Computed values

- HfPtGe [P-62m], (10-10) surface, 5.8 Å film: r2SCAN+SOC (remark: doubtful: it includes the strain energy of another functional's geometry) surface energy σ 2.16 J m⁻²
- (10-10) Hf3Pd2In3 surface [P-62m, no. 189], d_slab = 6.4 Å: TASK workfunction 3.82 eV
- HfTaS2Se2 [Cm, no. 8], nanosheet, 1-layer: rev-vdW-DF2 DOS within ~0.2 eV of E_F 0.406 states/eV per atom
- La2Pt3NiIn2 [P3m1, no. 156], neutral Ni on the Pt site (Ni_Pt) (next to 3 In, 4 La, 1 Ni and 3 Pt), cell size N_atoms = 32: HSE12s DOS within ~0.4 eV of E_F 0.436 states/eV per atom
- RuIr3O8 [R-3, no. 148], neutral Ru on the Ir site (Ru_Ir), cell size N_atoms = 24: DFT (r2SCAN) mean radial shift ⟨Δr⟩ of the defect's first neighbours (negative if inward) -0.006 Å, maximum host-atom displacement 0.010 Å
- (110) La5AgZn4 surface [P4/mmm, no. 123], d_slab = 10.5 Å: DFT (r2SCAN) (remark: doubtful: the cells may differ in a second way, such as a distortion that only some of them made, so their differences needn't come from the stated change) DOS within ~0.2 eV of E_F 0.880 states/eV per atom
- Cs2PdTe2 [Immm, no. 71]: PET-OMAD-S (machine-learned potential) G_VRH 7.42 GPa, Hill Young's modulus E_H 19.93 GPa, ν_H 0.343, v_L (polycrystal) 2.353 km s⁻¹, shear sound speed (polycrystalline) 1.150 km s⁻¹, Θ_D (elastic) 115.2 K
- (11-20) VCoSi surface [R-3m, no. 166], d_slab = 5.6 Å: DFT (PBEsol) surface energy σ 2.27 J m⁻²